According to DFT-r2SCAN, wurtzite ZnS [No. 186] (-2.4% uniaxial strain along [11-20]) has a calculated electronic band gap of 2.7 eV. When unstrained ZnS (2H, P63mc) is measured, the band gap is 3.91 eV (2 K, gap at Gamma).